Relaxed structures from a DFT study of the C vacancy at the Si core of the 30° Shockley partial in SiC (F-43m)

They can include metastable forms and reference structures, such as a clean host or a free molecule. Learned potentials proposed many of the starting structures, and made any amorphous part.

The defect in the dipole's cell (C287Si288, charge -2), relaxed in r2SCAN:
575
Lattice="16.4965 -15.1155 0.7512 15.6266 15.1155 -0.6638 0 0 12.3218" pbc="T T T"
C 9.605 7.232 -0.263
Si 20.345 5.33 -0.188
C 20.325 7.214 -0.184
Si 11.399 7.857 -0.184
Si 22.091 7.856 -0.239
C 11.418 9.753 -0.163
Si 13.273 2.827 -0.09
C 13.223 4.712 -0.142
C 18.577 4.706 -0.136
Si 15.002 5.337 -0.125
C 14.986 7.224 -0.135
Si 16.764 7.848 -0.135
C 16.769 9.736 -0.108
Si 13.212 10.372 -0.107
Si 18.546 10.359 -0.128
C 18.566 12.245 -0.074
Si 11.669 0.302 0.046
Si 16.947 0.308 0.034
C 13.26 12.265 -0.039
Si 15.059 12.897 -0.021
Si 15.267 -2.204 0.144
C 9.975 -0.364 0.118
C 18.836 -2.854 0.186
C 13.502 -2.836 0.171
Si 9.99 -2.25 0.231
Si 20.599 -2.227 0.208
C 22.516 -5.344 0.337
C 6.462 -5.394 0.448
Si 8.252 -4.814 0.364
Si 24.311 -4.699 0.426
C 8.273 -2.994 0.361
C 24.33 -2.801 0.421
Si 4.704 -2.235 0.545
Si 26.145 -2.183 0.676
C 4.732 -0.339 0.657
Si 3.045 0.318 0.742
C 31.67 -0.321 0.836
Si 29.911 0.317 0.884
C 3.234 2.208 0.914
C 26.298 -0.292 0.952
Si 5.059 2.82 0.978
Si 26.517 2.893 1.121
C 5.098 4.711 1.063
C 24.749 2.334 1.23
C 26.541 4.764 1.157
Si 6.907 5.316 1.196
C 7.368 -0.499 1.263
C 8.786 2.146 1.322
C 10.524 4.703 1.333
C 21.248 4.683 1.327
Si 22.996 5.37 1.262
C 22.983 7.244 1.281
Si 8.711 7.862 1.259
C 19.523 2.182 1.448
Si 10.571 2.81 1.39
Si 21.292 2.775 1.351
C 15.904 4.709 1.422
Si 12.316 5.333 1.383
Si 17.68 5.331 1.404
C 12.301 7.227 1.369
C 17.657 7.219 1.399
Si 14.091 7.849 1.404
Si 19.433 7.842 1.366
C 14.101 9.743 1.432
C 19.429 9.726 1.392
Si 15.888 10.366 1.444
C 14.183 2.195 1.474
Si 15.957 2.82 1.47
C 15.928 12.259 1.506
Si 17.716 12.892 1.494
C 23.104 -0.352 1.571
C 12.528 -0.324 1.624
C 17.845 -0.328 1.592
Si 9.005 0.271 1.575
Si 14.287 0.308 1.587
Si 19.603 0.297 1.561
Si 24.728 0.518 1.596
C 14.394 -12.903 1.682
Si 16.18 -12.273 1.667
C 16.228 -10.384 1.729
Si 18.016 -9.757 1.744
Si 16.219 -4.724 1.747
C 16.167 -2.839 1.699
Si 12.614 -2.209 1.712
Si 17.936 -2.214 1.7
Si 12.687 -9.736 1.773
C 12.688 -7.857 1.795
C 18.029 -7.869 1.77
Si 14.464 -7.232 1.767
Si 19.819 -7.245 1.81
C 19.807 -5.357 1.795
C 14.443 -5.349 1.758
Si 10.889 -4.734 1.817
C 10.855 -2.853 1.783
C 21.555 -2.841 1.792
Si 7.359 -2.302 1.841
C 23.414 -7.891 1.931
Si 9.134 -7.25 1.888
C 9.123 -5.381 1.906
Si 21.596 -4.727 1.85
Si 23.346 -2.196 1.867
C 25.221 -5.347 1.994
Si 5.575 -4.765 2.002
C 5.587 -2.893 2.035
Si 27.024 -4.734 2.125
Si 5.796 0.274 2.115
C 27.066 -2.838 2.202
Si 28.88 -2.218 2.266
C 2.184 -0.327 2.274
Si 0.437 0.315 2.321
C 29.027 -0.322 2.41
Si 27.293 0.322 2.493
C 5.987 2.152 2.51
C 27.377 2.225 2.63
Si 25.659 5.387 2.719
Si 7.817 2.746 2.786
Si 23.889 2.943 2.797
C 7.813 4.663 2.771
C 23.877 4.797 2.795
Si 9.606 5.32 2.849
C 9.608 7.224 2.823
Si 22.093 7.864 2.836
C 22.168 2.211 2.916
C 13.22 4.709 2.939
C 18.578 4.708 2.939
Si 20.346 5.33 2.882
C 14.986 7.225 2.946
C 20.327 7.218 2.887
Si 16.766 7.849 2.945
Si 11.4 7.853 2.899
C 11.42 9.749 2.923
C 11.485 2.186 2.972
C 16.86 2.194 3.019
Si 13.267 2.821 2.994
Si 18.622 2.823 2.984
Si 15.001 5.336 2.955
C 16.774 9.74 2.972
Si 13.212 10.37 2.978
Si 18.555 10.365 2.951
C 13.258 12.263 3.049
C 18.596 12.257 3.005
C 15.192 -0.322 3.134
C 20.486 -0.319 3.131
Si 11.589 0.306 3.14
Si 16.943 0.309 3.115
Si 22.219 0.323 3.057
Si 15.054 12.896 3.063
C 17.056 -12.905 3.196
Si 13.526 -12.264 3.243
Si 18.854 -12.275 3.212
Si 15.269 -2.205 3.226
C 9.793 -0.342 3.219
C 13.565 -10.375 3.297
C 18.903 -10.387 3.285
Si 20.701 -9.764 3.344
Si 15.345 -9.748 3.279
C 15.353 -7.862 3.303
Si 11.801 -7.232 3.347
Si 17.133 -7.234 3.307
C 11.785 -5.357 3.342
C 17.118 -5.351 3.296
Si 13.551 -4.72 3.299
Si 18.898 -4.722 3.316
C 13.51 -2.841 3.252
C 18.852 -2.839 3.263
Si 9.946 -2.216 3.317
Si 20.624 -2.201 3.284
C 10.03 -7.864 3.403
C 20.72 -7.87 3.364
Si 22.514 -7.243 3.444
C 22.522 -5.338 3.416
Si 8.217 -4.733 3.449
C 6.454 -5.375 3.526
Si 24.318 -4.692 3.497
C 8.179 -2.816 3.453
C 24.339 -2.771 3.46
Si 4.765 -2.243 3.621
Si 26.18 -2.191 3.745
C 4.942 -0.35 3.714
Si 3.143 0.303 3.806
C 31.656 -0.323 3.925
C 26.425 -0.318 4.036
Si 29.91 0.318 3.978
Si 24.779 0.53 3.953
C 3.258 2.197 3.988
Si 5.074 2.81 4.052
C 5.104 4.708 4.136
Si 26.54 2.908 4.204
C 26.552 4.776 4.238
C 24.785 2.35 4.315
Si 6.91 5.318 4.273
Si 22.99 5.398 4.348
Si 8.71 7.87 4.338
C 8.752 2.129 4.422
C 10.517 4.696 4.42
C 21.234 4.732 4.42
C 22.982 7.263 4.36
Si 19.432 7.843 4.443
C 19.513 2.204 4.533
Si 10.558 2.797 4.479
Si 15.959 2.821 4.55
Si 21.265 2.849 4.451
C 15.906 4.709 4.502
Si 12.313 5.328 4.467
Si 17.681 5.332 4.483
C 12.3 7.224 4.453
C 17.658 7.219 4.478
Si 14.091 7.847 4.487
C 14.101 9.741 4.515
C 19.427 9.726 4.474
Si 15.889 10.366 4.525
C 23.206 -0.275 4.585
Si 19.588 0.317 4.645
C 14.187 2.196 4.553
C 15.93 12.259 4.584
Si 17.718 12.893 4.568
Si 16.18 -12.269 4.748
C 12.537 -0.325 4.675
C 17.839 -0.32 4.675
Si 14.293 0.309 4.653
C 14.396 -12.9 4.764
C 16.229 -10.379 4.81
Si 18.018 -9.75 4.825
Si 14.468 -7.227 4.849
C 14.447 -5.345 4.84
Si 16.223 -4.719 4.828
C 10.858 -2.854 4.839
C 16.173 -2.834 4.781
Si 12.616 -2.21 4.78
Si 17.944 -2.206 4.779
Si 8.935 0.264 4.827
Si 12.695 -9.729 4.854
C 12.693 -7.851 4.877
C 18.032 -7.861 4.851
Si 9.136 -7.244 4.949
Si 19.824 -7.236 4.89
C 19.816 -5.343 4.873
Si 10.892 -4.733 4.884
Si 21.607 -4.708 4.926
C 21.578 -2.811 4.864
Si 23.366 -2.142 4.907
C 23.416 -7.888 5.01
C 9.126 -5.378 4.952
C 25.218 -5.335 5.073
Si 5.572 -4.769 5.093
C 5.575 -2.901 5.147
Si 7.337 -2.293 5.103
Si 27.022 -4.732 5.21
C 27.062 -2.837 5.291
C 2.197 -0.325 5.322
Si 28.876 -2.211 5.353
Si 0.445 0.315 5.382
Si 5.719 0.293 5.369
C 29.017 -0.315 5.507
Si 27.269 0.339 5.579
C 5.954 2.178 5.609
C 7.339 -0.487 5.683
C 27.385 2.236 5.711
Si 25.657 5.4 5.796
Si 7.798 2.764 5.877
Si 23.893 2.933 5.851
C 7.807 4.675 5.853
C 23.879 4.8 5.864
Si 9.602 5.329 5.932
C 9.603 7.239 5.907
Si 22.091 7.867 5.919
C 22.162 2.242 5.977
C 13.225 4.713 6.02
C 18.575 4.715 6.024
Si 15.004 5.337 6.036
Si 20.337 5.356 5.969
C 14.988 7.225 6.027
C 20.322 7.232 5.972
Si 16.766 7.848 6.026
Si 11.399 7.859 5.982
C 11.416 9.754 6.007
Si 18.547 10.358 6.032
Si 22.255 0.359 6.06
C 11.502 2.188 6.051
C 16.86 2.198 6.105
Si 13.274 2.827 6.073
Si 18.619 2.831 6.071
C 16.771 9.735 6.054
Si 13.211 10.372 6.06
C 18.567 12.245 6.088
C 13.257 12.265 6.132
Si 15.059 12.897 6.145
C 15.188 -0.318 6.222
C 20.511 -0.298 6.181
Si 11.671 0.304 6.209
Si 16.951 0.314 6.204
C 17.06 -12.905 6.273
Si 13.531 -12.261 6.325
Si 18.859 -12.275 6.288
C 13.506 -2.832 6.334
C 18.863 -2.828 6.338
Si 15.271 -2.2 6.307
C 9.976 -0.362 6.28
C 13.57 -10.372 6.377
C 18.906 -10.385 6.36
Si 20.704 -9.765 6.42
Si 15.348 -9.744 6.36
C 15.358 -7.859 6.384
C 20.722 -7.869 6.443
Si 11.8 -7.222 6.428
Si 17.138 -7.229 6.387
C 11.779 -5.345 6.424
C 17.125 -5.345 6.376
Si 13.55 -4.713 6.379
Si 18.905 -4.713 6.395
Si 9.991 -2.247 6.393
Si 20.635 -2.181 6.355
C 10.025 -7.843 6.482
Si 22.514 -7.237 6.522
C 22.52 -5.331 6.494
Si 8.253 -4.809 6.524
C 8.274 -2.99 6.522
C 24.324 -2.756 6.53
C 6.463 -5.386 6.607
Si 24.309 -4.673 6.573
Si 4.704 -2.235 6.707
Si 26.148 -2.171 6.816
C 4.732 -0.338 6.819
Si 3.046 0.318 6.905
C 31.675 -0.321 7.005
C 26.331 -0.283 7.073
Si 29.919 0.319 7.056
C 3.235 2.21 7.076
Si 5.06 2.823 7.14
C 5.099 4.715 7.224
Si 26.531 2.913 7.27
C 26.551 4.781 7.313
C 7.368 -0.498 7.424
C 24.761 2.386 7.359
Si 6.908 5.322 7.357
Si 22.994 5.407 7.422
C 22.985 7.27 7.442
Si 8.703 7.887 7.424
C 8.787 2.148 7.483
Si 21.271 2.875 7.514
C 10.525 4.706 7.496
C 21.235 4.751 7.495
Si 12.317 5.334 7.546
C 12.302 7.228 7.532
Si 19.434 7.847 7.53
C 23.118 -0.289 7.553
Si 24.758 0.559 7.619
C 14.185 2.197 7.637
C 19.528 2.212 7.615
Si 10.571 2.812 7.552
Si 15.959 2.823 7.635
C 15.906 4.711 7.585
Si 17.682 5.335 7.569
C 17.659 7.222 7.561
Si 14.092 7.85 7.567
C 14.102 9.743 7.596
C 19.431 9.729 7.555
Si 15.889 10.366 7.607
Si 9.005 0.272 7.736
Si 19.652 0.329 7.728
C 15.928 12.259 7.67
Si 17.716 12.892 7.657
C 14.4 -12.9 7.845
Si 16.184 -12.27 7.83
C 12.531 -0.321 7.787
C 17.884 -0.312 7.765
Si 14.291 0.311 7.752
C 16.232 -10.38 7.89
Si 18.02 -9.752 7.906
Si 12.696 -9.726 7.932
C 18.034 -7.862 7.931
Si 14.471 -7.224 7.928
C 14.452 -5.341 7.918
Si 16.229 -4.714 7.907
C 10.858 -2.848 7.945
C 16.185 -2.828 7.859
C 21.566 -2.811 7.94
Si 12.617 -2.205 7.873
Si 17.961 -2.2 7.86
C 12.695 -7.848 7.954
Si 9.139 -7.237 8.049
Si 19.824 -7.235 7.97
C 19.815 -5.342 7.953
Si 10.893 -4.728 7.978
Si 21.602 -4.704 8.004
Si 7.36 -2.3 8.003
Si 23.33 -2.123 7.971
C 23.413 -7.88 8.092
C 9.126 -5.371 8.067
C 25.201 -5.297 8.164
Si 5.576 -4.763 8.165
C 5.588 -2.891 8.197
Si 27.013 -4.715 8.29
Si 5.796 0.275 8.276
C 27.038 -2.82 8.369
Si 28.863 -2.211 8.432
C 2.184 -0.327 8.438
Si 0.436 0.315 8.487
C 29.004 -0.315 8.576
Si 27.257 0.334 8.651
C 5.987 2.154 8.671
C 27.373 2.232 8.785
Si 7.817 2.749 8.946
Si 23.9 2.993 8.932
C 7.812 4.667 8.93
C 23.885 4.832 8.948
Si 25.668 5.402 8.877
C 22.174 2.294 9.028
Si 9.604 5.327 9.008
C 9.605 7.236 8.981
Si 22.095 7.87 9.003
Si 22.372 0.438 9.107
C 11.485 2.187 9.133
C 13.221 4.71 9.1
C 18.58 4.713 9.107
Si 15.002 5.336 9.117
Si 20.346 5.344 9.058
C 14.988 7.225 9.108
C 20.327 7.227 9.059
Si 16.767 7.849 9.108
Si 11.398 7.861 9.059
C 16.776 9.74 9.134
C 11.413 9.759 9.083
Si 13.208 10.374 9.138
Si 18.557 10.364 9.114
C 16.866 2.198 9.184
Si 13.267 2.822 9.155
Si 18.627 2.829 9.153
C 13.249 12.267 9.21
C 18.598 12.257 9.167
Si 15.048 12.897 9.224
C 15.205 -0.318 9.296
C 20.611 -0.291 9.32
Si 11.589 0.307 9.3
Si 16.962 0.314 9.281
C 17.056 -12.905 9.36
Si 13.525 -12.262 9.402
Si 18.854 -12.274 9.374
C 18.904 -10.385 9.446
Si 15.346 -9.745 9.439
C 13.517 -2.836 9.412
C 18.876 -2.82 9.424
Si 15.278 -2.201 9.385
C 9.793 -0.341 9.38
C 13.567 -10.373 9.457
Si 20.701 -9.761 9.505
C 15.356 -7.858 9.464
C 20.72 -7.866 9.524
Si 11.806 -7.225 9.507
Si 17.137 -7.229 9.468
C 11.789 -5.351 9.503
C 17.126 -5.342 9.456
Si 13.556 -4.716 9.459
Si 18.908 -4.711 9.477
Si 9.947 -2.215 9.478
Si 20.659 -2.184 9.451
C 10.037 -7.854 9.562
Si 22.513 -7.233 9.604
C 22.513 -5.324 9.576
Si 8.218 -4.731 9.611
C 8.18 -2.814 9.615
C 6.456 -5.372 9.69
Si 24.284 -4.631 9.675
C 24.266 -2.632 9.666
Si 4.766 -2.243 9.783
Si 26.135 -2.159 9.914
C 4.944 -0.35 9.876
Si 24.669 0.569 9.933
Si 3.143 0.303 9.967
C 31.642 -0.322 10.088
Si 29.889 0.319 10.141
C 3.258 2.197 10.149
C 26.329 -0.296 10.195
Si 5.074 2.811 10.212
C 5.104 4.708 10.296
C 24.772 2.349 10.444
Si 26.53 2.901 10.356
C 26.549 4.772 10.396
Si 6.909 5.319 10.433
Si 22.995 5.387 10.516
C 22.984 7.255 10.526
Si 8.705 7.877 10.493
C 8.752 2.129 10.582
Si 10.557 2.797 10.638
Si 21.29 2.812 10.611
C 10.517 4.696 10.577
C 21.244 4.709 10.589
Si 12.313 5.329 10.625
Si 17.681 5.332 10.649
C 12.299 7.225 10.609
C 17.658 7.219 10.642
Si 14.09 7.848 10.646
Si 19.433 7.842 10.612
C 19.427 9.724 10.639
C 14.187 2.196 10.713
C 19.528 2.195 10.696
Si 15.96 2.821 10.711
C 15.906 4.709 10.664
C 14.102 9.742 10.672
Si 15.889 10.366 10.684
C 15.929 12.259 10.742
Si 17.718 12.893 10.727
C 12.537 -0.326 10.833
C 17.867 -0.32 10.834
Si 14.293 0.309 10.811
Si 19.634 0.309 10.814
C 14.386 -12.901 10.926
Si 16.175 -12.27 10.91
C 16.177 -2.834 10.94
Si 12.616 -2.211 10.94
Si 17.95 -2.207 10.939
C 16.226 -10.381 10.971
Si 18.015 -9.753 10.986
Si 12.693 -9.731 11.014
C 12.692 -7.852 11.037
C 18.029 -7.865 11.012
Si 14.468 -7.228 11.01
C 19.809 -5.352 11.037
C 14.448 -5.345 11.001
Si 10.892 -4.734 11.044
Si 16.224 -4.719 10.989
C 10.858 -2.856 10.999
C 21.547 -2.836 11.038
Si 8.934 0.263 10.987
Si 9.137 -7.247 11.112
Si 19.82 -7.241 11.052
C 9.126 -5.381 11.113
Si 21.598 -4.719 11.092
C 23.414 -7.885 11.169
C 25.208 -5.318 11.228
Si 23.298 -2.095 11.248
Si 5.572 -4.77 11.258
C 5.576 -2.902 11.309
Si 7.337 -2.294 11.264
Si 27.014 -4.72 11.367
C 27.042 -2.823 11.45
Si 28.859 -2.207 11.512
C 2.195 -0.325 11.481
Si 0.442 0.314 11.54
Si 5.72 0.292 11.53
C 28.971 -0.31 11.664
Si 27.203 0.343 11.748
C 7.339 -0.488 11.844
C 5.954 2.177 11.769
C 27.362 2.233 11.875
Si 7.798 2.762 12.037
Si 23.894 2.866 12.014
C 7.806 4.673 12.012
C 23.878 4.752 12.028
Si 25.651 5.38 11.958
C 22.201 2.085 12.104
Si 9.602 5.325 12.088
C 11.5 2.186 12.21
Si 18.624 2.821 12.229
Si 22.307 0.092 12.283
C 16.86 2.193 12.263
C 17.058 -12.906 12.433
Si 18.857 -12.277 12.448
C 20.495 -0.355 12.367
C 15.183 -0.321 12.375
Si 13.516 -12.266 12.487
C 13.562 -10.378 12.539
C 18.904 -10.388 12.521
Si 15.342 -9.75 12.521
C 15.351 -7.866 12.545
Si 17.131 -7.238 12.549
C 17.115 -5.357 12.538
Si 13.546 -4.718 12.539
Si 20.702 -9.769 12.581
C 10.02 -7.859 12.644
C 20.719 -7.876 12.604
Si 11.795 -7.231 12.588
C 11.775 -5.352 12.584
Si 18.892 -4.732 12.559
Si 22.512 -7.246 12.685
